Calculated properties

With G0W0@r2SCAN, with spin-orbit coupling where it matters, at 300 K, we obtain for silicon monoselenide in Cmc2₁, orthorhombic a density-of-states mass of the electrons by G0W0 of 0.67 mₑ.

Calculations on Zn₂Si₂AsP₃ in C2, monoclinic with G0W0@r2SCAN, with spin-orbit coupling where it matters, at 300 K yield a density-of-states mass of the electrons by G0W0 of 0.61 mₑ.

With G0W0@r2SCAN, with spin-orbit coupling where it matters, at 300 K, we obtain for Ag3SbS4 in Pmn21 a density-of-states mass of the electrons by G0W0 of 0.16 mₑ.

With G0W0@HSE06, with spin-orbit coupling where it matters, at 300 K, we obtain for SnZnAg₂Te₄ in I4̄, tetragonal (start: HSE06, carriers: electrons) a density-of-states mass of the electrons by G0W0 of 0.10 mₑ.

Calculations on Ag2CdSiTe2Se2 in C2 with G0W0@r2SCAN, with spin-orbit coupling where it matters, at 300 K yield a density-of-states mass of the electrons by G0W0 of 0.12 mₑ.

Calculations on Ta₃YO₉ in P2₁/m, monoclinic with G0W0@r2SCAN, with spin-orbit coupling where it matters, at 300 K yield a density-of-states mass of the electrons by G0W0 of 1.49 mₑ.

Calculations on BaGe4O9 in P321 (start: r²SCAN, carriers: electrons) with G0W0@r2SCAN, with spin-orbit coupling where it matters, at 300 K yield a density-of-states mass of the electrons by G0W0 of 0.36 mₑ.

Calculations on sodium germanate in P2₁2₁2₁, orthorhombic with G0W0@r2SCAN, with spin-orbit coupling where it matters, at 300 K yield a density-of-states mass of the electrons by G0W0 of 0.39 mₑ.